Calculated properties

fluorite-type CoSi2, Ir_Si defect, on 1 of 32 sublattice sites
functional: HISS
electronic density of states near the Fermi level (within about 0.4 eV): 0.242 states/eV per atom

VAg2BaSeS3 in P1, triclinic
functional: GGA-PBEsol
electronic density of states near the Fermi level (within about 0.4 eV): 0.323 states/eV per atom
spin polarisation in the vicinity of the Fermi level: 84.70 %
highest spin moment of any atom: 0.961 Bohr magnetons
mixing energy relative to BaAg2VS4 and BaAg2VSe4 in the I222 structure: 0.258 meV/atom

VPd3 in Pm-3m
functional: DFT-LDA
electronic density of states near the Fermi level (within about 0.4 eV): 1.025 states/eV per atom
spin polarisation in the vicinity of the Fermi level: 71.63 %
highest spin moment of any atom: 1.172 Bohr magnetons

Fe-Rh-Al compound FeRh3Al2 in P4/mmm, tetragonal, Ni_Fe defect, on 1 of 4 sublattice sites
functional: r²SCAN
electronic density of states near the Fermi level (within about 0.4 eV): 0.361 states/eV per atom
spin polarisation in the vicinity of the Fermi level: -44.17 %
cell spin magnetic moment: 14.84 Bohr magnetons
highest spin moment of any atom: 3.495 Bohr magnetons

Ba-Ga-Al compound Ba2GaAl in R3m, rhombohedral
functional: HISS
electronic density of states near the Fermi level (within about 0.4 eV): 0.588 states/eV per atom

Sn3C2Si7 in Cm, monoclinic
functional: GGA-PBEsol
electronic density of states near the Fermi level (within about 0.4 eV): 0.261 states/eV per atom

rock-salt HfN in Fm-3m, cubic, Gd_Hf defect, on 1 of 16 sublattice sites
functional: PBEsol+SOC
electronic density of states near the Fermi level (within about 0.4 eV): 0.293 states/eV per atom
cell spin magnetic moment: 6.643 Bohr magnetons
highest spin moment of any atom: 6.625 Bohr magnetons
maximum magnitude of the site-projected orbital moment: 0.040 Bohr magnetons

YbPdCu4 in F-43m, Y substituting for Yb, 1 in 4
functional: HISS
electronic density of states near the Fermi level (within about 0.4 eV): 0.262 states/eV per atom

Y-Au-Ga compound YAu3Ga2 in C2/m, monoclinic
functional: r²SCAN
electronic density of states near the Fermi level (within about 0.4 eV): 0.326 states/eV per atom

potassium scandium tantalum oxide (K3ScTa2O9) in P-3m1, trigonal, W_Ta defect, doped with 25% tungsten
functional: r2SCAN+D3(BJ)-ATM
electronic density of states near the Fermi level (within about 0.4 eV): 0.471 states/eV per atom

Ir-Pd-Zn-Sn compound IrPdZnSn in I-4m2, tetragonal, neutral V_Sn defect, calculated in a cell of 32 atoms
functional: r²SCAN
electronic density of states near the Fermi level (within about 0.4 eV): 0.290 states/eV per atom

vanadium nickel silicide (V3Ni4Si4) in Immm, orthorhombic, neutral v_V defect (6-fold site), calculated in a cell of 33 atoms
functional: r²SCAN
electronic density of states near the Fermi level (within about 0.4 eV): 0.626 states/eV per atom
spin polarisation in the vicinity of the Fermi level: 24.34 %
highest spin moment of any atom: 1.360 Bohr magnetons

HfVS4 in P-3m1
functional: rVV10
electronic density of states near the Fermi level (within about 0.4 eV): 0.435 states/eV per atom
spin polarisation in the vicinity of the Fermi level: 80.74 %
highest spin moment of any atom: 1.122 Bohr magnetons

zirconium titanium vanadium silicide (Zr3Ti3V4Si6) in Amm2, orthorhombic, neutral native vanadium interstitial, calculated in a cell of 32 atoms
functional: r²SCAN
electronic density of states near the Fermi level (within about 0.4 eV): 0.571 states/eV per atom

hafnium cobalt arsenide (HfCo6As4) in P-6m2, hexagonal
functional: DFT-LDA
electronic density of states near the Fermi level (within about 0.4 eV): 0.743 states/eV per atom

Ni3Mg2Si Laves phase, neutral Si_Ni defect, calculated in a cell of 24 atoms
functional: GGA-PBEsol
electronic density of states near the Fermi level (within about 0.4 eV): 0.451 states/eV per atom

indium aluminum antimonide (In3AlSb4) in P-1, triclinic
functional: r2SCAN+SOC
electronic density of states near the Fermi level (within about 0.4 eV): 0.513 states/eV per atom

Zr-Pt-Pd-Al compound Zr2PtPdAl2 in P-6m2, hexagonal
functional: r²SCAN
electronic density of states near the Fermi level (within about 0.4 eV): 0.590 states/eV per atom

Ge7Si2C3 in Cm, monoclinic
functional: GGA-PBEsol
electronic density of states near the Fermi level (within about 0.4 eV): 0.086 states/eV per atom

In3Te4 in P-43m, Pb substituting for In, 1 in 12
functional: HSE
electronic density of states near the Fermi level (within about 0.4 eV): 0.366 states/eV per atom

Ca-Pd-In compound Ca2PdIn8 in P4/mmm, tetragonal, Ti_Ca defect, doped with 25% titanium
functional: AM05
electronic density of states near the Fermi level (within about 0.4 eV): 0.430 states/eV per atom

Pt-Pd-Zn compound Pt2PdZn4 in I4/mmm, tetragonal, neutral V_Pd defect, calculated in a cell of 28 atoms
functional: r²SCAN
electronic density of states near the Fermi level (within about 0.4 eV): 0.251 states/eV per atom

Ba4AgGe in C2/c
functional: HSE
electronic density of states near the Fermi level (within about 0.4 eV): 0.740 states/eV per atom

tantalum niobium nitride (TaNbN2) in P321, trigonal
functional: r2SCAN-L
electronic density of states near the Fermi level (within about 0.4 eV): 0.123 states/eV per atom

W2RuCuAl4 in Pmm2, neutral Cu-on-W antisite (12-fold site), 32-atom cell
functional: AM05
electronic density of states near the Fermi level (within about 0.4 eV): 0.511 states/eV per atom

Pd-Au-Ag compound Pd6AuAg in P4/mmm, tetragonal, neutral Ag_Au defect, calculated in a cell of 32 atoms
functional: r²SCAN
electronic density of states near the Fermi level (within about 0.4 eV): 1.030 states/eV per atom

Ti-Nb-Sn compound TiNb2Sn in P4_2/mmc, tetragonal
functional: r²SCAN
electronic density of states near the Fermi level (within about 0.4 eV): 1.164 states/eV per atom

HfVN2 in P4/mmm
functional: r2SCAN+D3(BJ)
electronic density of states near the Fermi level (within about 0.4 eV): 0.750 states/eV per atom

Zr5Cu3 in P4/mmm, neutral H interstitial, 32-atom cell
functional: GGA-PBEsol
remark: doubtful: the cells may differ in a second way, such as a distortion that only some of them made, so their differences needn't come from the stated change
electronic density of states near the Fermi level (within about 0.4 eV): 0.800 states/eV per atom

hafnium niobium molybdenum nitride (HfNb4MoN6) in R3, rhombohedral, W_Hf defect, on 1 of 4 sublattice sites
functional: BEEF-vdW
electronic density of states near the Fermi level (within about 0.4 eV): 0.181 states/eV per atom

hafnium titanium nitride (HfTiN) in P3m1, trigonal, neutral V_Hf defect, calculated in a cell of 27 atoms
functional: HSE
electronic density of states near the Fermi level (within about 0.4 eV): 0.515 states/eV per atom

Pd-Au-Sn compound PdAuSn in I4mm, tetragonal, Cu_Au defect, on 1 of 9 sublattice sites
functional: r²SCAN
electronic density of states near the Fermi level (within about 0.4 eV): 0.348 states/eV per atom